Pd_Si in RhSi(011) (MnP type, Si termination, depth 2.6 Å), axes b < a < c by rev-vdW-DF2 => vertical offset of Pd above the highest atoms of the clean substrate -2.28 Å, Pd displacement from the ideal lattice site 0.30 Å, minimum Pd–Si interatomic distance 2.49 Å, minimum Pd–Rh interatomic distance 2.62 Å, Bader charge on Pd -0.33 e, greatest distance moved by a host atom 0.55 Å